Simulation summary

| formula | symmetry | system | functional | remark | result |
|---|---|---|---|---|---|
| disilicon dinitride oxide | Cmc21, no. 36 | vacancy on the N sublattice (V_N), charge +2, spin 1/2, about C1 symmetry, nucleus: N with 3 Si at 1.69 to 1.74 Å, 1.69 Å from the atom with the most spin | PBEsol on HSE06 geometries | this charge is never the stable one | ¹⁴N isotropic hyperfine coupling constant 10.6 MHz; ¹⁴N anisotropic hyperfine constant b (A∥ = a + 2b) 2.96 MHz; ¹⁴N quadrupole coupling constant e²qQ/h -2.05 MHz; Voronoi spin population of the atom 0.057 electrons |
| wurtzite aluminium nitride | - | Al antisite on the N site (Al_N), charge +3, spin 1/2, about C1 symmetry, nucleus: N with 4 Al at 1.87 to 1.92 Å, 2.8 Å from the atom with the most spin | DD-PBE0 on HSE06 geometries | this charge is never the stable one | ¹⁴N isotropic hyperfine coupling constant 21.0 MHz; ¹⁴N anisotropic hyperfine constant b (A∥ = a + 2b) 2.87 MHz; ¹⁴N quadrupole coupling constant e²qQ/h 0.37 MHz; Voronoi spin population of the atom 0.059 electrons |
| beta-Si3N4 | P63/m | Ti on Si's site next to interstitial H, charge 0, spin 1/2, about Cs symmetry, nucleus: N with 2 Si at 1.67 Å and 1 Ti at 1.91 Å, 1.91 Å from the atom with the most spin | r2SCAN on HSE06 geometries | in a test radical the isotropic part was over 25% off the all-electron value | ¹⁴N isotropic hyperfine coupling constant -3.26 MHz; ¹⁴N anisotropic hyperfine constant b (A∥ = a + 2b) 1.07 MHz |
| wurtzite gallium mononitride | P63mc, no. 186 | vacancy on the Ga sublattice (V_Ga), charge -1, spin 1, about Cs symmetry, nucleus: N with 3 Ga at 1.92 to 1.93 Å, with the most spin, mean of 2 alike | DD-PBE0 on HSE06 geometries | - | ¹⁴N isotropic hyperfine coupling constant 17.0 MHz; ¹⁴N anisotropic hyperfine constant b (A∥ = a + 2b) 18.5 MHz; ¹⁴N quadrupole coupling constant e²qQ/h 3.85 MHz; Voronoi spin population of the atom 0.806 electrons |